Simulation summary

According to HSE06 hybrid DFT, ErZrCo2 (space group P4/mmm) has a density of states within about 0.2 eV of the Fermi energy of 0.423 states/eV per atom, a degree of spin polarisation around EF of 19.59 % and a largest atomic spin magnetic moment of 2.713 μ_B.

According to TPSS, SrMgZnSb2 (space group Cmc21) has a density of states within about 0.2 eV of the Fermi energy of 0.050 states/eV per atom.